We ran r2SCAN meta-GGA on Ru$_{3}$RhAl$_{4}$ (I4/mmm) and found that its formation energy is -0.86 eV/atom.
When Se$_{2}$PtS$_{6}$ (C2/m) is calculated with HSE06+D3, the mean distance from Se to its 5 nearest neighbours is 2.465 Å.
When Ta$_{2}$NbP$_{3}$(10$\bar{1}$0) surface (R32) (4.9 Å film) is calculated with r2SCAN meta-GGA, the surface energy is 2.44 J/m2.
When Sr$_{4}$MgZnSb$_{4}$ (Cm) is calculated with MACE-MPA-0+D3(BJ) (machine-learned potential) (remark: doubtful: it relaxed to a cell whose proportions differ from the given one's by over 8%), the volume is 31.3 Å³/atom.
We ran GAM on Hf$_{5}$ZrRu$_{6}$(010) surface (Cmmm) (20.5 Å film) (remark: doubtful: it includes the strain energy of another functional's geometry) and found that its surface energy is 2.74 J/m2.
When Fe$_{4}$Ni$_{5}$(010) surface (Immm) (4.4 Å film) is calculated with GGA-PBEsol (remark: doubtful: a label or description may not fit the structure that was computed), the distance between the film's outermost nuclei is 3.254 Å.
We ran Stillinger-Weber (force field) on ordered Zn$_{0.75}$Hg$_{0.25}$S (P6$_{3}$mc) and found that its energy of mixing from ZnS and HgS in the P63mc structure is 7.703 meV/atom.
We ran HSE06 hybrid DFT on a neutral vacancy on the Ba sublattice (15-fold site) in Ba$_{3}$Ga$_{2}$ (P4/mbm) (40-atom cell) and found that its density of states within about 0.4 eV of the Fermi level is 0.912 states/eV per atom.
We ran r2SCAN meta-GGA on a neutral Rb-on-Fr antisite in FrRbMnF6 (F-43m) (36-atom cell, from the pure elements) and found that its formation energy is -0.16 eV.
We ran GGA-PBEsol on Heusler Co$_{2}$MnGa(110) surface (Fm$\bar{3}$m) (8.0 Å film) and found that its density of states within about 0.2 eV of the Fermi level is 0.996 states/eV per atom, its spin polarisation near the Fermi level is 23.54 % and its largest spin moment on one atom is 3.138 μB.
When a neutral vacancy on the Zn sublattice (site 2 of 2) in a sheet of Zn$_{2}$In$_{2}$S$_{5}$ (36-atom cell) is calculated with AM05 (remark: doubtful), the work function is 6.62 eV.
We ran PET-OMat-S (machine-learned potential) on V substituting for W (next to 5 S and 1 Te) in a sheet of W2S3Te (1 in 12) and found that its substitution energy is -0.56 eV.
When Ga$_{4}$Al$_{2}$PAs$_{5}$ (P1) is calculated with r2SCAN meta-GGA, the lattice constant a is 3.989 Å, the lattice constant b is 6.899 Å and the lattice constant c is 10.54 Å.
We ran HSE06 hybrid DFT on Ga incorporated on the Si sublattice in WTi$_{2}$C$_{2}$Si (P6$_{3}$/mmc) (1 in 8) and found that its density of states within about 0.4 eV of the Fermi level is 0.346 states/eV per atom.
We ran GGA-PBEsol on VCr$_{8}$(100) surface (I4/mmm) (8.5 Å film) (remark: doubtful: a missing or small moment may come from starting with too little spin, or none) and found that its surface energy is 4.07 J/m2.
When a neutral Ni vacancy in CoPtNiSi6 (P3m1) (36-atom cell, from the pure elements) is calculated with MACE-MPA-0 (machine-learned potential), the formation energy is 2.40 eV.